Compound; Symmetry; Functional; Result
Sn₃Rh₄MgY₂; P4̄m2; r2SCAN; (ρλ)_max (worst transport axis) 19.9 ×10⁻¹⁶ Ω m²
BiIn₃Au₄Sr₂; P4̄m2; r2SCAN; (ρλ)_max (worst transport axis) 40.8 ×10⁻¹⁶ Ω m²
Ir₂La₆Te₃Se; C2/m; r2SCAN+rVV10; (ρλ)_max (worst transport axis) 88.6 ×10⁻¹⁶ Ω m²
Ga₃Dy; R3̄m; r2SCAN; (ρλ)_max (worst transport axis) 27.8 ×10⁻¹⁶ Ω m²
SnFe₃Sc₂; P6₃/mmc; r2SCAN; (ρλ)_max (worst transport axis) 54.6 ×10⁻¹⁶ Ω m²
IrNi₂Co₇; C2/m; r2SCAN; "(ρλ)_max (worst transport axis) 9.99 ×10⁻¹⁶ Ω m²; spin polarization of the current 47 %"
Zn₂Ru₂YB; P4/mmm; r2SCAN; (ρλ)_max (worst transport axis) 19.0 ×10⁻¹⁶ Ω m²
Ni₂SiP; Pbca; r2SCAN; (ρλ)_max (worst transport axis) 23.6 ×10⁻¹⁶ Ω m²